Simulation summary

formula & space group & case & theory & remark & result \\
\hline
the reaction Al(acac)* → Al* + acac* on Al-terminated θ-CuAl2(001) & - & acac: acetylacetonate & harmonic transition-state theory on r²SCAN+rVV10//rev-vdW-DF2 & the same calculation in rev-vdW-DF2 missed its lab check on barriers; the surface itself rearranges; DFT didn't follow the whole path & decadic logarithm of the forward rate coefficient in s⁻¹ at 200 °C 5.2; decadic logarithm of the forward rate coefficient in s⁻¹ at 300 °C 6.6; decadic logarithm of the forward rate coefficient in s⁻¹ at 400 °C 7.6; log10 of the reverse reaction rate per site in s⁻¹ at unit coverages and 300 °C 2.6 \\
titanium monosilicide (TiSi) & Pnma & silicon-site vacancy (V_Si) & r²SCAN + transition-state theory with r²SCAN vibrations & this method missed its lab check on diffusion in compounds; uses lower magnetic states in which it wasn't relaxed & log10 of the defect diffusion coefficient along the b axis in cm²/s at 300 °C -9.5 \\
zinc-blende AlAs & F-43m & H migration by the interstitial mechanism, path: the lowest for long-range travel, charge +1 & DFT (r2SCAN) & not checked against measurements & migration barrier 0.50 eV; migration volume (positive if pressure raises the barrier) -6.8 Å³; rate of change of the diffusion barrier with equibiaxial tensile strain in the (001) plane, lowest value over orientations 19 meV/%; strain derivative of the migration barrier for biaxial strain in the (001) plane (tensile positive), maximum over orientations 64 meV/%; smallest signed change in migration barrier per unit tensile strain over all orientations, uniaxial stress along [110] 6 meV/%; (∂E_m/∂ε)_max over orientations, uniaxial stress along [110], tension positive 57 meV/% \\
host O atom near the interface of a-HfO2 on a-In3GaZn2O8 & - & 4.0 Å into the amorphous In3GaZn2O8 from interface 1, total charge +1, reaction: O-H → H on another O, sought towards the channel's middle & hybrid DFT (HSE06) & one path at one site in one model; not checked against measurements & barrier for the forward reaction 0.21 eV \\
non-crystalline InGaZnO4 formed by cooling at 270 kelvin per picosecond & - & In atom (bonded to 5 O at 2.06 to 2.25 Å), defect-free quenched configuration #5 & LAK on r²SCAN geometries & such values missed their lab check, which had only other elements; a learned potential made the glass & C_Q (e²qQ/h) of ¹¹⁵In 189 MHz \\
Ta–O bond cleavage in TaO(OH)2-OTaO(OH)2 (Ta2O5 cluster model) by two HF molecules in aqueous solution & - & 3 more waters included explicitly, 1 mol dm⁻³ etchant with its components already associated, metal first takes up the new ligand & ωB97M-V/SMD//B3LYP-D4 & this method missed its lab check; in ωB97M-V/SMD it lies below a neighboring minimum, so is no barrier from that side; includes the metal's uptake of water; the metal may hold too few waters; forms with a further bridge, which can be much lower, were left out & Gibbs free energy of TS3 (2 H transfers) relative to the separated reactants at 25 °C -104.0 kJ mol⁻¹; G(TS6, Ta-O breaking) − G(separated reactants) at 25 °C -114.3 kJ mol⁻¹ \\
Al substituting for one Ti atom at a depth of 4.7 Å in Si-terminated C54 TiSi2(111) & - & axis convention a < b < c & BEEF-vdW on rescaled rev-vdW-DF2 geometries & the same calculation in rev-vdW-DF2 missed its lab check on pure metals; the clean surface is partly reconstructed & reaction energy ΔE for host + Al(s) → Al-substituted host + Ti(s) 2.93 eV \\
β-Si3N4 & P63/m & B on Si's site next to B on Si's site, charge -1, spin 1/2, about Cs symmetry, nucleus: Si with 4 N at 1.73 to 1.81 Å, 1.81 Å from the atom with the most spin & PBEsol on HSE06 geometries & the isotropic part lacks core polarization & ²⁹Si isotropic hyperfine coupling constant 27.3 MHz; anisotropic ²⁹Si hyperfine constant b (A∥ = a + 2b) -0.67 MHz \\
CH3* + SiH2* formation from SiH2CH3* on the (210) plane of HfSi with a terminating Si layer (unit cell edges b < c < a) & - & - & RPBE//rev-vdW-DF2 & not checked against measurements & reaction energy with each species adsorbed separately 0.91 eV \\
OH-terminated α-cristobalite SiO2(101) with 4.9 single Si-OH groups per nm² & - & band of the N-N stretch of NH2 bonded to Hf and N (mixed with the wag of NH2 bonded to Hf and N; one mode per cell) at the reacting site after the step O-HfCl3* + N2H4 → O-HfCl2(NHNH2)* + HCl (earlier: HfCl4 binds at O-H and loses Cl as HCl), cell covering 1.6 square nanometres & rev-vdW-DF2 & the product may have lower forms & average length of the stretching bonds 1.449 angstrom \\
a free-standing (100) film of 6 cation layers cut from polar orthorhombic (Pca21) HfO2 & - & polar axis c, in-plane lattice relaxed, with areas as cut, bare & r²SCAN+rVV10 & not checked against measurements; the film left that phase as it relaxed, and what it became depends on the search & slab energy in excess of the bulk crystal divided by the total area of both surfaces 1.538 J m⁻²; E_rel (reference: bulk monoclinic P21/c) 449.1 meV per cation; magnitude of the vacuum potential step across the slab 0.00 eV \\
copper at the coincidence-lattice interface of molybdenum (110) with the oxygen-terminated (0001) face of α-quartz SiO2 & - & solute coverage 1 atom per 1.19 nm², 17:6 coincidence cell, 4.7° rotation, SiO2 strained -0.9% and -4.3% & DFT (r2SCAN) & not checked against measurements; an idealized interface, with no sites tried inside the SiO2; the partner has distorted; the conductor would break within itself first; the fracture surfaces are metastable; the bare oxygen-rich face may have a lower form & free-surface segregation energy of a solute from a substitutional site in bulk Mo to the Mo fracture surface (negative if bound) -2.41 eV \\
gas-phase reaction V(O)Me3 → V(O)Me2 + Me & - & - & a collision-limit estimate on ωB97M-V//PBE0-D3(BJ) & not checked against measurements & upper-bound log10 k(p→∞) at 200 °C, with k in s⁻¹ -6.9; upper-bound log10 k(p→∞) at 300 °C, with k in s⁻¹ -2.5; upper-bound log10 k(p→∞) at 400 °C, with k in s⁻¹ 0.6 \\
gaseous AlCl(SMe) & - & name: chloro(methanethiolato)aluminium & r²SCAN-D4//ωB97X-D3(BJ) & not checked against measurements & VIE 8.22 eV; ionization energy (adiabatic) 7.35 eV; vertical first electron affinity 1.33 eV; adiabatic electron affinity (AEA) 1.87 eV; anion vertical detachment energy 2.26 eV \\
Y-doped wurtzite Al0.75Sc0.25N with Y on 8.33% of cation sites & - & (0001) film, +2% biaxial strain, Al32Sc12Y4N48 SQS cell, homogeneous polarization switching via the h-BN-like structure & DFT (r2SCAN) & not checked against measurements & polarization reversal barrier 169.1 meV per formula unit; relative energy of the reversed state (initial state = 0, dopants not redistributed) 13.2 meV per formula unit \\
interstitial O in amorphous In-Ga-Zn oxide (In:Ga:Zn = 3:1:1) & - & charge 0, as a peroxide ion, with O bonded to Zn at 2.00 Å, In at 2.19 Å, In at 2.21 Å, and O bonded to In at 2.33 Å, In at 2.42 Å, Zn at 2.50 Å, In at 2.55 Å & DFT (r2SCAN) & a learned potential made the glass & r(O–O) 1.521 angstrom; highest harmonic vibrational frequency of the defect atoms (host fixed) 827 cm-1; average net Bader charge on that O -0.73 e \\
polar orthorhombic (Pca21) ZrO2 with Ge on 12.5% of the cation sites, with the dopants filling adjacent cation planes in turn, normal to the polar phase's a axis & - & stress-free, Zr28Ge4O64 cell, lowest unconstrained path found for polarization reversal in 32 formula units & HSE06 on r²SCAN+rVV10 geometries & - & computed band-gap energy (at the transition state) 5.31 eV \\
gaseous WF6 & - & name: tungsten hexafluoride & ωB97M-V//ωB97X-D3(BJ) & not checked against measurements & VIE 15.59 eV; ionization energy (adiabatic) 13.79 eV; vertical first electron affinity 2.67 eV; adiabatic electron affinity (AEA) 3.20 eV; anion vertical detachment energy 3.78 eV \\
isolated system of one neutral vanadium atom and one neutral thallium atom & - & zero of energy at infinitely separated atoms, lowest electronic state obtained & scalar-relativistic MP2 & not checked against measurements; lacks spin-orbit coupling, which matters here & interatomic potential energy U(r) at r = 1 Å 180.6 eV; interatomic potential energy U(r) at r = 1.1 Å 118.9 eV; interatomic potential energy U(r) at r = 1.2 Å 79.65 eV; interatomic potential energy U(r) at r = 1.3 Å 53.67 eV; interatomic potential energy U(r) at r = 1.4 Å 36.13 eV; interatomic potential energy U(r) at r = 1.5 Å 24.35 eV \\
tetragonal (P42/nmc) Hf0.5Zr0.5O2 with In on 6.25% of the cation sites and Ta on 6.25% of the cation sites & - & stress-free, one quasi-random Hf14Zr14In2Ta2O64 cell & r²SCAN+rVV10 & - & density 8.371 g/cm³; effective phonon frequency of the polar modes 171 cm-1 \\
gaseous AuMe(PF3) & - & name: methyl(trifluorophosphine)gold & binary-encounter-Bethe (BEB) theory on Hartree-Fock orbitals with an ωB97M-V threshold & not checked against measurements; Hartree-Fock's electronic state may differ from DFT's & maximum of the total ionization cross section σ_ion(E) for electron collisions 13.2 Å²; electron kinetic energy at the ionisation cross-section peak (E_peak) 92 eV \\
missing O atom near the interface of amorphous ZrO2 with amorphous Al2O3 & - & site in the amorphous Al2O3 film, 0.9 Å off interface 1, bonds to 2 aluminum and 1 zirconium & HISS & one site in one model; includes a wider rearrangement of the stack; not converged with the cell's size; a lower structure may be missing; the same calculation in HSE06 missed its lab check & defect level (+2/0) above E_V of a-ZrO2 4.79 eV \\
amorphous phase of In-Ga-Zn-O with 1:1:4 cation stoichiometry & - & O atom (bonded to 1 In and 3 Zn at 1.98 to 2.27 Å), defect-free quenched configuration #4 & LAK on r²SCAN geometries & such values missed their lab check; a learned potential made the glass; the sign means little, as η is near 1 & nuclear quadrupole coupling constant C_Q of ¹⁷O 2.09 MHz \\
non-crystalline Al2O3 carrying 7.2 OH per nm² of surface & - & S atom (in a molecule with no bond to the surface; bonded to 3 F) of intact adsorbed SF4, coverage = 0.90/nm2 & r²SCAN on r²SCAN+rVV10 geometries & one small patch, and a learned potential made the glass; the surface is metastable, as it has a lower form; partly dissociated, with a bond stretched by over 18%; at best metastable, as a reacted form is lower & S Bader charge (ground state) 2.67 e \\